First-principles data

r2SCAN+D3(BJ) predicts that BeCu₂S₄Si (Aem2) has a formation energy per atom of -0.78 eV/atom. DFT-r2SCAN gives CaGePd₂Si (P4/nmm) a formation energy per atom of -0.74 eV/atom. DFT-PBEsol gives GaHfTi₃Zr₃ (P3m1) a formation energy per atom of -0.07 eV/atom. vdW-DF2 gives S₄Sc₃ (C2/m) (remark: doubtful: it includes the strain energy of another functional's geometry) a formation energy per atom of -2.22 eV/atom. DFT-r2SCAN gives Cr8Ir (I4/mmm) (remark: doubtful: the reference from which the result counts may be unsound) a formation energy per atom of 0.26 eV/atom. DFT (LDA) gives Co₂RuSi₄ (R3̄m) a formation energy per atom of -0.47 eV/atom. PET-OMat-S (machine-learned potential) predicts that CoZn₈ (P6̄2m) has a formation energy per atom of 0.01 eV/atom. r2SCAN+D3(BJ) predicts that BaCuO₆Te (P3̄1m) (remark: doubtful: it includes the strain energy of another functional's geometry) has a formation energy per atom of -1.21 eV/atom. DFT-PBEsol gives Mo₃Ta (Fm3̄m) a formation energy per atom of -0.12 eV/atom. LAK gives CdHg₂MgTe₄ (P4mm) (remark: doubtful: it includes the strain energy of another functional's geometry) a formation energy per atom of -0.17 eV/atom. DFT-PBEsol predicts that Co₃FeTi₄ (I4/mmm) (I4/mmm order with 42% unlike pairs) has a formation energy per atom of -0.43 eV/atom. rVV10 predicts that C12Cl8AuN5O3 (C2) has a formation energy per atom of -0.03 eV/atom. SCAN gives Al₃LaPd₄ (R3̄m) (remark: doubtful: it includes the strain energy of another functional's geometry) a formation energy per atom of -1.02 eV/atom. MS1 predicts that Cu₄GeS₈SiZn₂ (Amm2) (remark: doubtful: it includes the strain energy of another functional's geometry) has a formation energy per atom of -0.47 eV/atom. rVV10 gives S₆Sn₂Ta (R3̄) a formation energy per atom of -0.69 eV/atom. r2SCAN+rVV10 gives C₈NbSi₂Ti₄W (Pm) (remark: doubtful: it includes the strain energy of another functional's geometry) a formation energy per atom of -0.14 eV/atom. vdW-DF2 gives B4N3P (Amm2) a formation energy per atom of -0.49 eV/atom. DFT (LDA) gives Bi₂SbTe₄ (Imma) a formation energy per atom of -0.10 eV/atom. DFT-HSE06 gives Au₂NiSn (R3m) a formation energy per atom of 0.04 eV/atom. DFT-r2SCAN gives Ag₅F₈In (C2/m) a formation energy per atom of -1.61 eV/atom. DFT-PBEsol gives Hf₂Pd₉Pt₃Sc₂ (Fmm2) a formation energy per atom of -0.97 eV/atom. DFT-PBEsol gives CoPbRhTi (R3m) a formation energy per atom of -0.20 eV/atom. DFT-HSE06 gives AlHf₂NbO₈ (I4̄m2) a formation energy per atom of -3.19 eV/atom. mBEEF predicts that Au₄Ba₂GaZn₃ (P4̄m2) (remark: doubtful: it includes the strain energy of another functional's geometry) has a formation energy per atom of -0.62 eV/atom.